{"compound": "amorphous In-Ga mixed oxide with a molar In-to-Ga ratio of 1:2", "system": "O atom (bonded to 4 In; 3.37 Å from the defect) at an O vacancy holding one H (charge -1; as H on metal; the missing O was bonded to 2 Ga; nearest metals Ga at 1.4 Å, Ga at 1.7 Å, Ga at 2.6 Å, In at 2.9 Å and In at 3.5 Å)", "method": "HSE06 on r2SCAN geometries", "remark": "such values missed their lab check; a learned potential made the glass; metals trap two of the electrons, and in HSE06 such forms are almost never as stable as charge +1", "quadrupole coupling C_Q of ¹⁷O [MHz]": -3.19}
{"compound": "gaseous Co(C2Me2)(CO)2(NO)", "system": "name: (2-butyne)dicarbonyl(nitrosyl)cobalt", "method": "ωB97M-V//ωB97X-D3(BJ)", "remark": "spin-contaminated", "Co 3d share of the orbital emptied by vertical ionization [%]": 60, "C 2p share of the orbital emptied by vertical ionization [%]": 12, "N 2p share of the orbital emptied by vertical ionization [%]": 11, "O 2p share of the orbital emptied by vertical ionization [%]": 11, "root-mean-square radius of the orbital emptied by vertical ionization [Å]": 1.6}
{"compound": "OH-terminated bixbyite In2O3(111) with a bridging OH density of 3.4 nm⁻²", "system": "surface In atom (bonded to 5 O; 1.5 Å below the adsorbate-free surface's top heavy atom) beside the adsorbed product of the step O-InMe2* + H2O → O-InMe(OH)* + CH4 (earlier: InMe3 binds at O-H and loses Me as CH4), surface coverage 0.56 nm⁻²", "method": "PBEsol ΔSCF on r2SCAN+rVV10 geometries", "remark": "its lab check passed, but had no case like this; the product may have lower forms", "core-level In 3d5/2 binding-energy shift (relative to the substrate's own line) [eV]": 0.49}
{"compound": "reaction Al(C2H5)2(EtCp)* → Al(C2H5)(EtCp)* + C2H5* on Al/Ru-terminated RuAl(110)", "method": "optB88-vdW//rev-vdW-DF2", "remark": "the same calculation in rev-vdW-DF2 missed its lab check", "energy of the transition state relative to the gas-phase reactant [eV]": -2.99}
{"compound": "Al1 Os1", "space_group": "Pm-3m", "system": "freestanding 2.33-nm-thick (110)-oriented thin film, 11-layer slab at 300 K, current in the [001] direction", "method": "RPBE on rescaled r2SCAN geometries", "remark": "not checked against measurements", "ballistic conductance per width [G₀/nm]": 34.6, "ballistic conductance per cross-sectional area [×10¹⁵ S/m²]": 1.14, "ratio to the bulk's ballistic conductance per area": 0.923, "ratio to the bulk's conductivity (at the same constant relaxation time)": 0.755}
{"compound": "low-density a-InGaZnO4 model with ρ = 4.75 g·cm⁻³", "system": "O atom (neighbours In at 2.05 Å (which has 3 O), In at 2.06 Å (5 O), In at 2.09 Å (4 O); 4.13 Å from the defect) at an O vacancy (charge +1; the missing O was bonded to 2 In and 1 Zn; nearest metals In at 2.1 Å, Zn at 2.4 Å, Zn at 2.8 Å, Zn at 3.7 Å and Ga at 4.0 Å)", "method": "LAK on r2SCAN geometries", "remark": "not checked against measurements; a learned potential made the glass; this form is never the stable one in HSE06", "isotropic ¹⁷O hyperfine coupling [MHz]": -53.1, "principal ¹⁷O hyperfine value (smallest in size) [MHz]": -41.7, "principal ¹⁷O hyperfine value (middle in size) [MHz]": -42.0, "principal ¹⁷O hyperfine value (largest in size) [MHz]": -75.7}
{"compound": "Zn_3 on single-layer MoSe2", "system": "minimum-energy configuration found, non-reacted with the surface", "method": "rev-vdW-DF2", "remark": "the same calculation in r2SCAN+rVV10 missed its lab check; a cluster changed between flat and heaped in this method; the heaped form may be barely stable, or a saddle", "binding energy per atom against isolated adatoms (positive if bound) [eV]": 0.13, "energy to detach one atom as an isolated adatom [eV]": 0.29, "energy per atom relative to the bulk metal [eV]": 0.82, "binding energy per atom against free atoms (positive if bound) [eV]": 0.29}
{"compound": "Ga1 N1", "system": "pair made of hydrogen in an interstitial position and a substitutional calcium impurity at the gallium site (H_i–Ca_Ga), charge +1, spin 1/2, about C1 symmetry, nucleus: Ca with 4 N at 2.20 to 2.28 Å, part of the defect, 2.28 Å from the atom with the most spin", "method": "hybrid DFT (HSE06)", "remark": "the isotropic part lacks core polarization", "principal ⁴³Ca hyperfine value (smallest in size) [MHz]": -14.2, "principal ⁴³Ca hyperfine value (middle in size) [MHz]": -14.3, "principal ⁴³Ca hyperfine value (largest in size) [MHz]": -30.7}
{"compound": "ordered Hf0.5Zr0.5O2", "space_group": "P21", "system": "lithium in an interstitial position (Li_i), chemically ordered alloy", "method": "r2SCAN with HSE06 band edges", "remark": "the carriers may be the host's own; a lower state may be missing; a further charge may be stable", "highest stable charge [e]": 1, "lowest stable charge [e]": 0.00}
{"compound": "the reaction Al(CH3CH(CH2)CH3)2(dmap)* → Al(CH3CH(CH2)CH3)2* + dmap* on Al/Cu-terminated θ-CuAl2(101)", "system": "dmap: 1-dimethylamino-2-propoxide", "method": "RPBE//rev-vdW-DF2", "remark": "this method puts whole depositions too far uphill", "reaction energy (each species adsorbed separately) [eV]": 0.12}
{"compound": "CH3CCH(a) → CH2CCH(a) + H(a) on the Al-terminated (100) face of NiAl", "method": "rev-vdW-DF2", "remark": "this method missed its lab check", "activation barrier from the adsorbed reactant [eV]": 1.13, "energy of the transition state relative to the gas-phase reactant [eV]": -1.76}
{"compound": "β-phase Si3N4(0001) at coverages of 6.0 NH2 nm⁻² and 6.0 NH nm⁻²", "system": "reaction N-H* + N-Al(NH2)2* → (N)2Al(NH2)* + NH3 (condensation; following N-H* + AlMe3 → N-AlMe2* + CH4 and then N-AlMe2* + NH3 → N-AlMe(NH2)* + CH4 and then N-AlMe(NH2)* + NH3 → N-Al(NH2)2* + CH4; the grafted Al is bonded to one N and two NH2 of the surface), lateral cell size 1.50 nm²", "method": "r2SCAN+rVV10", "H-N distance at the transition state (a bond that the reaction forms) [Å]": 1.25, "N-H distance at the transition state (a bond that the reaction breaks) [Å]": 1.38, "Al-N distance at the transition state (a bond that the reaction breaks) [Å]": 1.88, "lower bound on the transition state's imaginary frequency [cm-1]": 882}
{"compound": "In-Ga-Zn oxide (amorphous, 1:4:1 metal atomic ratio)", "system": "O atom (bonded to 2 Ga and 2 Zn; 3.02 Å from the defect) at interstitial H (charge -1; as a hydroxyl; nearest metals Zn at 2.4 Å, Ga at 2.5 Å, In at 2.6 Å, Zn at 2.7 Å and Zn at 2.7 Å)", "method": "HSE06 on r2SCAN geometries", "remark": "such values missed their lab check; a learned potential made the glass; it may ionize in a larger cell; metals trap two of the electrons, and in HSE06 such forms are almost never as stable as charge +1", "quadrupole coupling C_Q of ¹⁷O [MHz]": 4.34}
{"compound": "a Ga vacancy near the interface of Si3N4 on the polar faces of Al0.25Ga0.75N", "system": "3.9 Å into the Al0.25Ga0.75N from interface 2, the N face, (000-1), of Al0.25Ga0.75N against Si3N4, at a site bonded to 4 N, Fermi level at the VBM of Al0.25Ga0.75N, against α-Ga", "method": "hybrid DFT (HSE06)", "remark": "one site in one model; a hybrid's energy for a metal is a doubtful reference; not checked against measurements", "formation energy (charge +1) [eV]": 6.42, "formation energy (charge 0) [eV]": 7.54}
{"compound": "hexagonal La2O3", "system": "substitutional cobalt impurity at the lanthanum site (Co_La), total magnetic moment 5 μB for q = +3 and 6 μB for q = +2", "method": "DD-r2SCAN", "remark": "the same atoms are lower as another defect; may be a broken-symmetry spin state; the spin is unsure; the host itself traps this carrier about as well", "transition level above valence band (+3/+2) [eV]": 1.02, "transition level below conduction band (+3/+2) [eV]": 5.01}
{"compound": "alpha-TeO2", "space_group": "P41212", "system": "substitutional silver impurity at the tellurium site (Ag_Te), under the most favourable growth conditions for the dopant, Δμ_Ag = 0 eV and Δμ_Te = -0.97 eV relative to the elemental phases", "method": "r2SCAN with HSE06 band edges", "remark": "not checked against measurements", "formation energy with Fermi level at valence band top (charge +1) [eV]": 2.15, "formation energy with Fermi level at valence band top (charge 0) [eV]": 3.56, "formation energy with Fermi level at valence band top (charge -1) [eV]": 4.56, "formation energy with Fermi level at valence band top (charge -2) [eV]": 6.06, "formation energy with Fermi level at valence band top (charge -3) [eV]": 8.19, "formation energy with Fermi level in mid gap [eV]": 1.89}
{"compound": "bare TiN(100)", "system": "C atom (in C11H10Co2O5; bonded to 2 C and 2 Co) of the adsorbed product of the step CCTBA → CO* + C11H10Co2O5* (CCTBA dissociates at its Co-C bond), coverage 0.86 per nm²", "method": "r2SCAN ΔSCF on r2SCAN+rVV10 geometries", "remark": "not checked against measurements; the product may have lower forms; a charge-transfer final state, so the main line may lie higher", "core-level C 1s binding-energy shift (relative to C bonded to 2 C and 2 Co in gaseous CCTBA, after adding the adsorbate-free surface's work function) [eV]": -3.21, "final-state (screening) part of the C 1s shift (relative to C bonded to 2 C and 2 Co in gaseous CCTBA, after adding the adsorbate-free surface's work function) [eV]": -1.57}
{"compound": "WCl* → W* + Cl* on tetragonal WSi2(112), Si termination plus 12.1 Si/nm² preadsorbed", "system": "lateral cell area: 1.24 nm²", "method": "optB88-vdW//rev-vdW-DF2", "remark": "this method puts whole depositions too far uphill; the surface itself rearranges; the layer rearranges into a higher form than its reference, and a lower one may exist", "reaction energy (each species adsorbed separately) [eV]": -0.35}
{"compound": "second transition state in the aqueous cleavage of the Si-N bond of SiF2-NH in the ring SiF2NH(SiH2NH)3 (a cluster model of silicon nitride) by HF with H3O⁺", "system": "3 further explicit waters, etchant at 1 mol/L, its parts already together, associative path; at this point: H transfer", "method": "ωB97M-V/SMD//B3LYP-D4", "Si-N Wiberg bond order (bond to the leaving group)": 0.63, "intrinsic atomic orbital charge on the central Si [e]": 1.93, "intrinsic atomic orbital charge on the leaving N [e]": -1.10}
{"compound": "N on C's site near the interface of SiO2 on the polar faces of 4H-SiC", "system": "1.5 Å into the 4H-SiC from interface 1, the Si face, (0001), of 4H-SiC against SiO2, at a site bonded to 4 Si", "method": "hybrid DFT (HSE06)", "remark": "one site in one model; this method missed its lab check", "effective correlation energy U (charge 0) [eV]": 0.34}
{"compound": "AbA CaC AbA BcB AbA BcB-stacked 6-layer WSe2", "system": "registry given bottom first, anions in caps", "method": "DFT (LDA)", "remark": "not checked against measurements; the LDA lacks long-range dispersion", "interlayer binding energy (per interface) [meV/Å²]": 12.43}
{"compound": "AlSb (F-43m) with Be on 6.25% of the Al sites (1.1×10²¹ cm⁻³)", "system": "periodic array of neutral dopants, at the undoped r2SCAN+rVV10 lattice, no spin-orbit coupling", "method": "TASK on r2SCAN geometries", "remark": "the same calculation in HSE06 missed its lab check", "optical effective mass (undoped host with as many holes in rigid bands) [m_e]": 0.435, "unscreened plasma energy (undoped host with as many holes in rigid bands) [eV]": 1.84}
{"compound": "α-AlF3(11-20) slab", "system": "ligand transfer F* + Si(CH3)4 → CH3* + SiF(CH3)3, which hands CH3 to a top Al atom (originally bonded to 5 F), A = 1.39 nm² per surface cell", "method": "r2SCAN+rVV10", "remark": "not checked against measurements", "energy of the most strongly bound state found (relative to the separated reactants) [eV]": -1.33, "reaction energy (from the most strongly bound state found to the separated products) [eV]": 1.50}
{"compound": "O_i at the asymmetric Σ27 GB of fcc Ir, (1 -4 1)/(-11 -4 5), θ = 35.4°", "system": "site ranked 88 of 123 by stability with a machine-learned interatomic potential (1 = most stable), 1.06 solute atoms/nm²", "method": "DFT-PBEsol", "remark": "not checked against measurements", "segregation energy from its most stable site in bulk Ir (negative if bound) [eV]": -0.26}
{"compound": "amorphous In-Ga-Zn oxide (In:Ga:Zn = 2:1:3)", "system": "O atom (bonded to 1 In and 2 Ga; to 2 In and 2 Ga without the defect; 2.50 Å from the defect) at an O vacancy holding one H (charge -1; as H on metal; the missing O was bonded to 1 In and 3 Zn; nearest metals In at 1.6 Å, Zn at 2.0 Å, Zn at 2.0 Å, Zn at 2.2 Å and Zn at 3.1 Å)", "method": "LAK on r2SCAN geometries", "remark": "such values missed their lab check; a learned potential made the glass; it may ionize in a larger cell; metals trap two of the electrons, and in HSE06 such forms are almost never as stable as charge +1; the sign means little, as η is near 1", "quadrupole coupling C_Q of ¹⁷O [MHz]": -4.05}
{"compound": "In-Ga-Zn oxide (amorphous, 2:1:1 metal atomic ratio)", "system": "O atom (bonded to 1 In, 2 Ga and 1 Zn; 3.44 Å from the defect) at an O vacancy with one H 3.1 Å away (charge -1; as H on metal; the missing O was bonded to 1 Ga and 2 Zn; the metals nearest to the vacant site are Zn at 1.6 Å, Ga at 1.6 Å, Zn at 2.2 Å, Zn at 2.6 Å and In at 3.3 Å)", "method": "LAK on r2SCAN geometries", "remark": "such values missed their lab check; a learned potential made the glass; the structure isn't a minimum in HSE06; it may ionize in a larger cell; metals trap two of the electrons, and in HSE06 such forms are almost never as stable as charge +1; the sign means little, as η is near 1", "quadrupole coupling C_Q of ¹⁷O [MHz]": 3.66}
{"compound": "C", "space_group": "Fd-3m", "system": "Cd on C's site, charge 0, spin 1, about C3v symmetry, nucleus: C with 3 C at 1.48 to 1.50 Å and 1 Cd at 1.92 Å, with the most spin, mean of 3 alike", "method": "DD-PBE0 on HSE06 geometries", "isotropic ¹³C hyperfine coupling a [MHz]": 24.3, "axial ¹³C hyperfine coupling b (A∥ = a + 2b) [MHz]": 23.7, "net spin on the atom (in its Voronoi cell) [electrons]": 0.383}
{"compound": "rutile-type GeO2(110) slab with 3.7 HCl per nm² adsorbed on its originally bare surface", "system": "removal of one surface atom as H2O(g), A = 1.07 nm² per surface cell", "method": "r2SCAN+rVV10", "remark": "not checked against measurements; an upper bound; sensitive to the slab's thickness", "removal energy (at the easiest site found, with any ligands taken from the surface) [eV]": 3.49}
{"compound": "aqueous cleavage of the Si-N bond of SiCl(OH)2-NHSiH3 (a cluster model of nitride with leftover Cl) by two HF", "system": "3 additional explicit water molecules, 1 M preassociated etchant, associative pathway", "method": "PBE0-D3(BJ)/SMD//B3LYP-D4", "remark": "this method missed its lab check; the change with temperature is unreliable; ωB97M-V's Si-N barriers are far below those from measured etch rates", "log10 of the Eyring rate per bond in s⁻¹ (80 °C, 1 mol/L of preassociated etchant)": 3.4}
{"compound": "amorphous Ta72Si18N10 (a-Ta72Si18N10)", "system": "prepared by melt quenching, static atoms", "method": "PBEsol + Kubo-Greenwood", "remark": "the same calculation in r2SCAN missed its lab check on glasses; quenched so fast that a real film may be bonded otherwise; a learned potential made the glass", "residual resistivity [μΩ cm]": 176}
{"compound": "bare Cu(111) slab", "system": "N atom (bonded to 2 C and Sn, and to Cu of the surface; one of 2 alike) of intact adsorbed Sn(NMe2)4, surface coverage 0.67 nm⁻²", "method": "RPBE ΔSCF on r2SCAN+rVV10 geometries", "remark": "its lab check passed, but had no case like this; partly dissociated, with a bond stretched by over 18%; at best metastable, as a reacted form is lower", "core-level N 1s binding energy (from the Fermi level, calibrated to one measured line) [eV]": 397.25}
{"compound": "gaseous Zr(NEtMe)2", "system": "name: bis(ethylmethylamido)zirconium", "method": "G0W0@ωB97X-D3(BJ)//ωB97X-D3(BJ)", "remark": "not checked against measurements; a ground state's spin is unsure; spin-contaminated", "binding energy of occupied level 19 (counted from the highest, with levels of like energy grouped) [eV]": 35.6}